DFT results

Hf3TaNi2 (space group Fmm2), (1 1 0) surface, 6.6 Å film; r2SCAN+rVV10; work function φ 3.96 eV
Fe2Si (space group P4/mmm), (1 1 0) surface, 7.8 Å film; PBEsol; work function φ 5.00 eV
Ta3Mo3S5NSe6, sheet, middle pair; PBEsol (remark: doubtful); work function φ 5.80 eV
Co2NiCu2 (space group I4mm), (1 1 0) surface, 5.2 Å film; PBEsol; work function φ 4.83 eV
YSc2Pd3 (space group P4/mmm), (110) surface, 4.7 Å film; r2SCAN; work function φ 3.20 eV
NbRuNiAl (space group F-43m), (1 1 0) surface, 4.3 Å film; r2SCAN; work function φ 4.35 eV
TaCo (space group P63/mmc), (10-10) surface, 12.9 Å film; r2SCAN+rVV10; work function φ 4.55 eV
CaMgSc2Zn4 (space group R-3m), (10-10) surface, 4.1 Å film; PBEsol; work function φ 3.33 eV
Y2Pd2In (space group P4/mbm), (1 0 0) surface, 11.5 Å film; r2SCAN; work function φ 3.22 eV
ZrNiGe (space group P63mc), (10-10) surface, 10.6 Å film; r2SCAN+rVV10; work function φ 4.88 eV
TiTaB3 (space group Cmcm), (0 0 1) surface, 6.1 Å film; r2SCAN+SOC; work function φ 4.25 eV
CoIn2 (space group Fddd), (1 0 0) surface, 5.2 Å film; r2SCAN; work function φ 4.10 eV
TaPt (space group Pmma), (001) surface, 9.9 Å film; r2SCAN+SOC; work function φ 4.06 eV
SrZn3 (space group C2/m), (1 0 0) surface, 6.1 Å film; BEEF-vdW; work function φ 2.84 eV
TaVCrC2 (space group R3m), (11-20) surface, 8.9 Å film; optPBE-vdW; work function φ 4.18 eV
Au2AgInSb (space group P3m1), (11-20) surface, 4.3 Å film; r2SCAN+SOC (remark: doubtful); work function φ 4.43 eV
Ca2Pd3 (space group Cmce), (1 1 0) surface, 4.7 Å film; r2SCAN; work function φ 3.61 eV
TaV5C4 (space group C2/m), (100) surface, 18.4 Å film; HSE06; work function φ 4.42 eV
YbFe2 (space group P63/mmc), (10-10) surface, 8.6 Å film; optPBE-vdW; work function φ 3.12 eV
MoCr, (010)-oriented slab, about 11 Å thick ({110} on the underlying cubic axes), with Ti for the outermost Cr; SOGGA; work function φ 4.78 eV
HfTa2TiSe8 (space group Cm), 2D sheet, 1 layer; r2SCAN+SOC; work function φ 5.05 eV
Te (space group Pm-3m), (3 1 1) surface, 10.5 Å film; MVS; work function φ 5.11 eV; vs lab value: Te (P3121): work function = 4.73 eV (approximate, photoelectric threshold)
half-Heusler ErAuSn (space group F-43m), (110) surface, 4.7 Å film; PBEsol; work function φ 3.51 eV
HfNb2TiO8 (space group Imm2), (100) surface, 10.1 Å film; HISS (remark: doubtful: a label or description may not fit the structure that was computed); work function φ 3.87 eV
La3Mn2N5 (space group Immm), (1 0 0) surface, 3.6 Å film; PBEsol+SOC (remark: not the ground state); work function φ 1.92 eV
Ag4Al (space group I4/m), (1 1 0) surface, 4.5 Å film; HSE06; work function φ 3.82 eV
Y6N5F, (010)-oriented slab, about 10 Å thick ({110} on the underlying cubic axes), with In for the outermost Y; mBEEF; work function φ 4.50 eV
Y6Ga2Al (space group P-62m), (10-10) surface, 13.5 Å film; HSE06; work function φ 2.72 eV
Ni2CuAl (space group I-4m2), (1 0 0) surface, 3.6 Å film; MGGAC; work function φ 4.57 eV
Au2Ag6Sb (space group Immm), (0 1 0) surface, 8.7 Å film; HISS; work function φ 4.10 eV
MgSc2O (space group R3m), (11-20) surface, 4.8 Å film; PBEsol; work function φ 3.24 eV
Sc3Ga, (10-10)-oriented slab, about 11 Å thick, with Mg for the outermost Sc; r2SCAN; work function φ 3.45 eV